bare Co(0001), ordered monolayer of the phosphonic acid C8H19O3P (R-PO(OH)2 → RPO3H* + ½ H2, R = octyl), 4.76 molecules per nm², 1 per cell / rev-vdW-DF2 (remark: this kind of calculation missed its lab check; such tilts were far too large) / θ_tilt of the chains (vs surface normal) 21 deg
unmodified molybdenum (110), ordered monolayer of the phosphonic acid C8H19O3P (R-PO(OH)2 → RPO3H* + ½ H2, R = octyl), coverage 3.58 molecules nm⁻², 1 per surface cell / rev-vdW-DF2 (remark: this kind of calculation missed its lab check; such tilts were far too large) / θ_tilt of the chains (vs surface normal) 47 deg
OH-terminated α-Al2O3(0001) with a bridging OH density of 15.3 nm⁻², ordered monolayer of the silanetriol C10H7F17O3Si (O-H* + R-Si(OH)3 → O-Si(OH)2R* + H2O, R = 1H,1H,2H,2H-perfluorodecyl), coverage 2.56 molecules nm⁻², 1 per surface cell / rev-vdW-DF2 (remark: this kind of calculation missed its lab check; such tilts were far too large; the silanes aren't cross-linked) / θ_tilt of the chains (vs surface normal) 53 deg
unmodified copper (111), ordered monolayer of the amine C10H6F17N (R-NH2 → RNH2*, R = 1H,1H,2H,2H-perfluorodecyl), coverage 3.04 molecules nm⁻², 1 per surface cell / rev-vdW-DF2 (remark: this kind of calculation missed its lab check; such tilts were far too large) / θ_tilt of the chains (vs surface normal) 45 deg